First-principles data

PET-MAD-S 1.6 (machine-learned potential) run on CsNa2BN2 (space group I4/mmm) finished: shear modulus (Hill average) = 24.58 GPa, Young's modulus (Hill average) = 61.96 GPa, elastic constant C11 = 72.29 GPa, elastic constant C12 = 29.21 GPa, elastic constant C13 = 27.79 GPa, elastic constant C33 = 73.36 GPa
PBEsol run on NiCu5 (space group P-6m2) finished: resistivity at 300 K = 2.9 μΩ cm